DFT-HSE06 predicts that In2Te2S [Cc] has a computed band gap of 1.97 eV.

DFT-PBEsol gives Na5AgTe3 [P3m1] a computed band gap of 1.10 eV.